Simulation summary

amorphous In-Ga-O with In:Ga = 1:5, Ga atom (bonded to 4 O; 3.66 Å from the defect) at an O vacancy holding one H (charge +1; as H on metal; the missing O was bonded to 1 In and 2 Ga; nearest metals Ga at 1.8 Å, In at 2.3 Å, Ga at 3.0 Å, Ga at 3.6 Å and Ga at 3.7 Å) by HSE06 on r2SCAN geometries (remark: such values missed their lab check; a learned potential made the glass; includes a lasting rearrangement of the glass) => ⁷¹Ga C_Q 11.7 MHz
amorphous In-Ga-Zn oxide (In:Ga:Zn = 2:3:1), Ga atom (bonded to 4 O; 3.86 Å from the defect) at an O vacancy with one H 3.4 Å away (charge -1; as H on metal; the missing O was bonded to 2 In, 1 Ga and 1 Zn; the metals nearest to the vacant site are In at 1.5 Å, In at 1.8 Å, In at 2.6 Å, In at 2.8 Å and Ga at 3.4 Å) by LAK on r2SCAN geometries (remark: such values missed their lab check; a learned potential made the glass; metals trap two of the electrons, and in HSE06 such forms are almost never as stable as charge +1) => ⁷¹Ga C_Q -19.5 MHz
amorphous Ga-Zn-O with Ga:Zn = 1:1, Ga atom (bonded to 4 O; 2.93 Å from the defect) at an O vacancy holding two H (charge +2; as one H on metal and a hydroxyl; the missing O was bonded to 2 Ga and 1 Zn; nearest metals Ga at 1.7 Å, Ga at 1.9 Å, Zn at 2.3 Å, Zn at 2.7 Å and Ga at 3.4 Å) by HSE06 on r2SCAN geometries (remark: such values missed their lab check; a learned potential made the glass) => ⁷¹Ga C_Q 21.1 MHz
amorphous Ga<sub>2</sub>O<sub>3</sub> (a-Ga<sub>2</sub>O<sub>3</sub>), Ga atom (bonded to 4 O; 2.96 Å from the defect) at an O vacancy (charge 0; the missing O was bonded to 3 Ga; nearest metals Ga at 1.4 Å, Ga at 1.7 Å, Ga at 2.3 Å, Ga at 3.0 Å and Ga at 3.6 Å) by HSE06 on r2SCAN geometries (remark: such values missed their lab check; a learned potential made the glass; the sign means little, as η is near 1) => ⁷¹Ga C_Q 15.9 MHz
amorphous InGaZnO<sub>4</sub> generated with a cooling rate of 270 K/ps, Ga atom (with a share of the trapped electrons; neighbours O at 1.85 and 1.87 Å; H at 1.68 Å; nearest metal In at 2.62 Å; 1.59 Å from the defect) at an O vacancy with one H 2.7 Å away (charge -1; as H on metal; the missing O was bonded to 1 In, 1 Ga and 1 Zn; the metals nearest to the vacant site are In at 1.3 Å, Ga at 1.6 Å, Zn at 2.7 Å, In at 3.1 Å and Ga at 3.4 Å) by LAK on r2SCAN geometries (remark: such values missed their lab check; a learned potential made the glass; metals trap two of the electrons, and in HSE06 such forms are almost never as stable as charge +1) => ⁷¹Ga C_Q 17.5 MHz, electric-field-gradient (EFG) asymmetry η 0.89
amorphous Ga-Zn-O with Ga:Zn = 5:1, Ga atom (bonded to 5 O; 3.93 Å from the defect) at an O vacancy (charge +2; the missing O was bonded to 3 Ga; nearest metals Ga at 1.8 Å, Ga at 1.9 Å, Ga at 2.6 Å, Ga at 3.2 Å and Ga at 3.3 Å) by r2SCAN meta-GGA (remark: such values missed their lab check; a learned potential made the glass; includes a lasting rearrangement of the glass) => ⁷¹Ga C_Q -17.5 MHz, electric-field-gradient (EFG) asymmetry η 0.35
amorphous phase of In-Ga-Zn-O with 2:1:3 cation stoichiometry, Ga atom (bonded to 4 O; 3.93 Å from the defect) at an O vacancy (charge 0; the missing O was bonded to 2 In, 1 Ga and 1 Zn; nearest metals In at 1.7 Å, Zn at 1.9 Å, Ga at 2.1 Å, In at 2.7 Å and Zn at 3.7 Å) by r2SCAN meta-GGA (remark: such values missed their lab check; a learned potential made the glass; the sign means little, as η is near 1) => ⁷¹Ga C_Q -13.3 MHz, electric-field-gradient (EFG) asymmetry η 0.91
amorphous Ga-Zn-O with Ga:Zn = 2:1, Ga atom (bonded to 5 O; 3.84 Å from the defect) at interstitial H (charge -1; as H on metal; nearest metals Ga at 1.6 Å, Zn at 2.1 Å, Ga at 2.3 Å, Ga at 2.9 Å and Ga at 3.1 Å) by r2SCAN meta-GGA (remark: such values missed their lab check; a learned potential made the glass; usually not the lowest form at this charge; includes a lasting rearrangement of the glass; the sign means little, as η is near 1) => ⁷¹Ga C_Q 19.2 MHz, electric-field-gradient (EFG) asymmetry η 0.93